Computed values

compound, symmetry, case, observed, theory, remark, result
triclinic HZn₂AsO₅, P-1, "silicon-for-arsenic substitution, 1 in 4", -, DFT-LDA, doubtful: it includes the strain energy of another functional's geometry, substitution energy -2.68 eV
hexagonal SrAg₅, P6/mmm, "potassium-for-strontium substitution, 25% K", -, PW91, -, average DOS within approximately ±0.4 eV of the Fermi level 0.336 states/eV per atom
MgZnO2, P3m1, "neutral O vacancy (next to 4 Mg), 32-atom cell", "Mg0.5Zn0.5O (alloy): band gap 4.5 eV (film, metastable solid solution)", PBE0@PBE, -, theoretical largest eigenvalue gap in the neighborhood of the Fermi level 1.711 eV; theoretical E_gap (HOMO-LUMO) 1.711 eV
trigonal GeSiCSn(11-20) surface, P3m1, 7.5 Å film, -, PBE+D3(BJ), -, IP 4.54 eV
hexagonal TaVNb₄N₆, P-62m, -, -, PET-MAD-S 1.6 (machine-learned potential), -, elastic stiffness c44 199.7 GPa; largest normal-mode wavenumber at the simulation cell's Brillouin-zone center 694.4 1/cm; energy relative to the composition-weighted average of TaNb₂N₃ and VNb₂N₃ in their P-62m forms -1.040 meV atom⁻¹; polycrystalline Poisson's ratio ν (Hill average) 0.197; polycrystalline P-wave velocity 7.766 km s⁻¹; transverse elastic wave velocity in the polycrystal 4.773 km s⁻¹
TiMo3C2N2, P-3m1, "(11-20) surface, 5.7 Å film", -, r2SCAN meta-GGA, -, γ_surf 3.00 J m⁻²
rhombohedral InGaS₂, R3m, -, -, DFT-LDA, -, me* 0.14 mₑ
Fe2Pt3PdNi2, Cmmm, "Co substituting for Fe, 12.5% Co", -, GGA-PBE, -, average DOS within approximately ±0.4 eV of the Fermi level 0.981 states/eV per atom; electron spin polarization in an energy window around EF -51.77 %; total spin moment ms of the cell 36.7 μ_B; largest atomic spin magnetic moment 3.211 μ_B
BaRh2AsP, I4mm, "neutral P-on-As antisite, 25-atom cell, from the pure elements", -, SevenNet-l3i5 (machine-learned potential), -, energy of formation -0.33 eV
4H-ZnS, P63mc, "neutral Zn vacancy (site 2 of 2), 32-atom cell, Zn-rich", -, DFT-LDA, doubtful: it includes the strain energy of another functional's geometry, energy of formation 4.30 eV
monoclinic GaAlO3, C2/m, "(100) surface, 17.7 Å film", -, DFT-LDA, -, IP 7.55 eV
β-InSe, P6₃/mmc, "neutral missing indium atom, 32-atom cell", -, HSE06 hybrid DFT, doubtful, total spin moment ms of the cell 0.500 μ_B; largest atomic spin magnetic moment 0.035 μ_B
orthorhombic Mo₃Al, Immm, -, -, GGA-PBE, -, average DOS within approximately ±0.4 eV of the Fermi level 0.729 states/eV per atom
trigonal CdZnS₂, P3m1, "selenium-for-sulfur substitution (next to 1 Cd and 3 Zn), 1 in 18", -, r2SCAN meta-GGA, -, cell length a 3.978 Å; lattice parameter c 6.591 Å; mean dopant-site bond length (CN = 4) 2.522 Å; volume change per atom 0.840 %
1T-PtSe2, P-3m1, -, -, r2SCAN meta-GGA, -, average DOS within approximately ±0.2 eV of the Fermi level 0.160 states/eV per atom; mean Fermi speed 3.407 10⁵ m/s
β-WP₂(010) surface, -, 5.6 Å film, -, GGA-PBEsol, -, average nearest-neighbor distance 2.302 Å; geometric slab thickness excluding atomic radii 4.590 Å; shortest interatomic distance 2.224 Å
rhombohedral Al₅As₄Sb, R3m, "mercury-for-aluminum substitution (site 1 of 5), 1 in 20", -, GGA-PBEsol, "doubtful: the moment doesn't fit the electron count, so bands are partly filled on this k-mesh", theoretical largest eigenvalue gap in the neighborhood of the Fermi level 0.575 eV; theoretical E_gap (HOMO-LUMO) 0.000 eV
SnGeSe4, C2/m, "sheet, 1 layer", -, r²SCAN+rVV10, -, IP 6.05 eV
monoclinic Si₄GeC, Pm, -, -, GGA-PBEsol, -, theoretical energy band gap 0.00 eV
trigonal NiCuAl₃, P3m1, "cadmium-for-aluminum substitution (next to 6 Al, 2 Cu and 3 Ni), 1 in 18", -, GGA-PBE, -, cell length a 4.122 Å; lattice parameter c 4.961 Å; mean dopant-site bond length (CN = 11) 2.755 Å; volume change per atom 1.409 %
orthorhombic Nb₈N₅, Cmmm, "antimony-for-niobium substitution (4-fold site), 1 in 16", -, PET-OMAD-S (machine-learned potential), -, substitution energy 4.66 eV
tetragonal CsO₂(001) surface, -, 17.9 Å film, -, GGA-PBE, -, vacuum work function 3.79 eV
orthorhombic La₂OS₂(010) surface, Pnma, 6.1 Å film, -, GGA-PBEsol, -, γ_surf 0.92 J m⁻²
α-CdSO4, Pmn21, "(100) surface, 6.5 Å film", -, r²SCAN+D3(BJ), -, E_vac − E_CBM 4.29 eV